Simulation summary

Crystal; System; Functional; Remark; Result
standard-density a-SiO2 network prepared by the bond-switch technique; one N2 molecule, at one cell's bottleneck, in a ring of 7 Si and 7 O atoms, centred 2.38 Å from the nearest atom of the undisturbed glass, closest contact N to O 2.53 Å; r2SCAN+rVV10; "this method missed its lab check on average over such films; the glass is a bond-switching model"; "permeation energy barrier ΔE_perm (top of the easiest pathway through the glass, with the free gas as zero) 0.72 eV; migration barrier from the lowest-energy site to the highest saddle point on the most favorable path through the glass 0.99 eV; permeation-barrier zero-point correction ΔE_ZPE 0.06 eV"
Si28B6P4O75 glass (a borophosphosilicate with Si, B and P in the atomic proportions 14:3:2); one HF molecule, at one cell's bottleneck, in a ring of 6 Si, 1 B and 7 O atoms, centred 1.99 Å from the nearest atom of the undisturbed glass, closest contact H to O 1.60 Å; r2SCAN on r2SCAN+rVV10 geometries; "not checked against measurements; the glass is a bond-switching model; for the intact gas, which may also react with the glass"; "permeation energy barrier ΔE_perm (top of the easiest pathway through the glass, with the free gas as zero) 0.39 eV; migration barrier from the lowest-energy site to the highest saddle point on the most favorable path through the glass 0.79 eV"
fluorosilicate glass (SiOF) with 7% F (modelled as Si36F8O68); one HCl molecule, at one cell's bottleneck, in a ring of 8 Si and 8 O atoms, centred 2.35 Å from the nearest atom of the undisturbed glass, closest contact H to O 1.61 Å; rev-vdW-DF2 on r2SCAN+rVV10 geometries; "not checked against measurements; the glass is a bond-switching model"; "permeation energy barrier ΔE_perm (top of the easiest pathway through the glass, with the free gas as zero) 0.52 eV; migration barrier from the lowest-energy site to the highest saddle point on the most favorable path through the glass 0.93 eV"
amorphous carbon-doped silicon oxide (SiCOH) with a methyl/Si molar ratio of one third (represented by Si30C10O55H30); one triplet O2 molecule; PBE0-D3(BJ) on r2SCAN+rVV10 geometries; "not checked against measurements; the glass is a bond-switching model; the search can miss sites where the gas takes an electron or reacts; in some cells what the saddle joins is unconfirmed, or the top is approximate, as no saddle converged"; "median activation energy of permeability for 5 model cells (peak of the lowest-barrier path across the glass, gas-phase reference) 0.43 eV; median diffusion activation energy E_D (5 cells, maximum along the most favourable pathway through the glass, measured from the most stable site) 0.62 eV"
amorphous SiOCN with 11% H (modelled as Si40O40N18C10H14); one CO molecule; r2SCAN on r2SCAN+rVV10 geometries; "not checked against measurements; the glass is a bond-switching model; for the intact gas, which may also react with the glass; in some cells the barrier is only a lower bound for its path"; "median activation energy of permeability for 5 model cells (peak of the lowest-barrier path across the glass, gas-phase reference) 0.95 eV; median diffusion activation energy E_D (5 cells, maximum along the most favourable pathway through the glass, measured from the most stable site) 1.07 eV"
phosphosilicate glass (P/Si molar ratio 0.125, simulated as Si32P4O74); one Cl2 molecule, at one cell's bottleneck, in a ring of 9 Si and 9 O atoms, centred 1.74 Å from the nearest atom of the undisturbed glass, closest contact Cl to O 2.64 Å; rev-vdW-DF2 on r2SCAN+rVV10 geometries; "not checked against measurements; the glass is a bond-switching model"; "permeation energy barrier ΔE_perm (top of the easiest pathway through the glass, with the free gas as zero) 1.40 eV; migration barrier from the lowest-energy site to the highest saddle point on the most favorable path through the glass 1.72 eV"
porous organosilicate glass (SiCOH) with two methyl groups to three Si (modelled as Si27C18O45H54); one HF molecule, at one cell's bottleneck, centred 2.18 Å from the nearest atom of the undisturbed glass, closest contact H to H 2.25 Å; r2SCAN+rVV10; "not checked against measurements; the glass is a bond-switching model; a lower path may be missing"; "permeation energy barrier ΔE_perm (top of the easiest pathway through the glass, with the free gas as zero) -0.24 eV; migration barrier from the lowest-energy site to the highest saddle point on the most favorable path through the glass 0.29 eV; permeation-barrier zero-point correction ΔE_ZPE 0.03 eV"
amorphous hydrogenated silicon carbonitride (a-SiCN:H) containing 21 at.% hydrogen (Si46N32C26H28 model); one HF molecule, at one cell's bottleneck, in a ring of 10 Si, 4 C and 6 N atoms, centred 2.23 Å from the nearest atom of the undisturbed glass, closest contact H to H 2.03 Å; r2SCAN+rVV10; "not checked against measurements; the glass is a bond-switching model; for the intact gas, which may also react with the glass"; "permeation energy barrier ΔE_perm (top of the easiest pathway through the glass, with the free gas as zero) -0.33 eV; migration barrier from the lowest-energy site to the highest saddle point on the most favorable path through the glass 0.62 eV; permeation-barrier zero-point correction ΔE_ZPE 0.04 eV"
vitreous Si3N4; one Ne atom, at one cell's bottleneck, in a ring of 5 Si and 5 N atoms, centred 1.69 Å from the nearest atom of the undisturbed glass, closest contact Ne to N 2.07 Å; r2SCAN on r2SCAN+rVV10 geometries; "not checked against measurements; a learned potential made the glass"; "permeation energy barrier ΔE_perm (top of the easiest pathway through the glass, with the free gas as zero) 4.21 eV; migration barrier from the lowest-energy site to the highest saddle point on the most favorable path through the glass 3.53 eV"
CH2-bridged OSG (SiCOH) with CH2 at 25% of the bridging sites (modeled as Si32C16O48H32); one NH3 molecule, at one cell's bottleneck, centred 0.84 Å from the nearest atom of the undisturbed glass, closest contact H to H 1.97 Å; rev-vdW-DF2 on r2SCAN+rVV10 geometries; "not checked against measurements; the glass is a bond-switching model; what the saddle joins is unconfirmed; a lower path may be missing; the top is approximate, as no saddle converged"; "permeation energy barrier ΔE_perm (top of the easiest pathway through the glass, with the free gas as zero) 0.77 eV; migration barrier from the lowest-energy site to the highest saddle point on the most favorable path through the glass 1.25 eV"
OSG (SiCOH) with one methyl group per Si atom (modeled as Si22C22O33H66); one Ar atom, at one cell's bottleneck, centred 1.78 Å from the nearest atom of the undisturbed glass, closest contact Ar to H 2.56 Å; PBE0-D3(BJ) on r2SCAN+rVV10 geometries; "not checked against measurements; the glass is a bond-switching model"; "permeation energy barrier ΔE_perm (top of the easiest pathway through the glass, with the free gas as zero) 0.52 eV; migration barrier from the lowest-energy site to the highest saddle point on the most favorable path through the glass 0.63 eV"
amorphous silicon oxycarbide with 9% C and no H (modelled as Si42C10O64); one CO2 molecule, at one cell's bottleneck, in a ring of 10 Si, 1 C and 9 O atoms, centred 2.43 Å from the nearest atom of the undisturbed glass, closest contact C to O 2.52 Å; r2SCAN on r2SCAN+rVV10 geometries; "not checked against measurements; the glass is a bond-switching model; for the intact gas, which may also react with the glass"; "permeation energy barrier ΔE_perm (top of the easiest pathway through the glass, with the free gas as zero) 0.67 eV; migration barrier from the lowest-energy site to the highest saddle point on the most favorable path through the glass 0.90 eV"
SiO2 (amorphous, Si:OH = 6:1, model formula Si36O75H6); one Ne atom, at one cell's bottleneck, in a ring of 7 Si and 7 O atoms, centred 2.01 Å from the nearest atom of the undisturbed glass, closest contact Ne to H 2.16 Å; PBE0-D3(BJ) on r2SCAN+rVV10 geometries; "not checked against measurements; the glass is a bond-switching model"; "permeation energy barrier ΔE_perm (top of the easiest pathway through the glass, with the free gas as zero) 0.67 eV; migration barrier from the lowest-energy site to the highest saddle point on the most favorable path through the glass 0.74 eV"